DFT results

formula, space group, case, functional, remark, calculated direct band gap [eV], measured
t-ZrO2, -, pressure: 2 GPa, GW (G0W0@PBE), -, 5.618, "ZrO2 (tetragonal, P42/nmc): smallest direct gap 5.87 eV (film, nanostructure, 5 nm layers in Al2O3 nanolaminate, Al2O3 absorption subtracted, optical transmission and reflection)"
HfZrO4, Cmmm, "+3% uniaxial strain along [001], other dimensions held", HSE06@PBE, -, 5.477, -
Sn2Ge3Si3, Pm, -1.2% biaxial strain in the (001) plane, MS2, doubtful: the gap is so narrow that the bands may be crossed or inverted, 0.023, -
monoclinic In8P7As, Cm, (010)-plane biaxial strain: -3%, HSE06@PBE, -, 1.141, -
pyrite TiO2, -, -, GW (G0W0@PBE), -, 2.931, "TiO2 (anatase, I41/amd): smallest direct gap 3.5 eV"
orthorhombic VHf2IrO8, Imm2, pressure: 10 GPa, r²SCAN, doubtful: the gap is so narrow that the bands may be crossed or inverted, 0.062, -
Li2HfMoO6, R3, -, GGA-PBEsol, -, 2.586, -
tetragonal Al2PSb, P-4m2, -, r²SCAN, -, 0.943, -